Simulation summary

r2SCAN, with a core hole gives Cu2ZrTe3 [C2/m, monoclinic] a site-averaged tellurium 3d5/2 XPS binding energy calculated with a core hole of 572.83 eV and a maximum Te 3d5/2 BE difference between sites of 0.47 eV.